First-principles data

Formula; Symmetry; Method; Remark; Heat of formation [eV per atom]
carbon diselenide; Pbcn; PET-OMat-S (machine-learned potential); doubtful: it includes the strain energy of another functional's geometry; 0.66
tungsten tin oxide (WSn2O6); P42/mnm; GGA-PBEsol; -; -1.79
Sr2Ni2As2N; C2/m; SevenNet-l3i5 (machine-learned potential); -; -0.70
HfFe5; F-43m; HSE; doubtful: it includes the strain energy of another functional's geometry; -0.01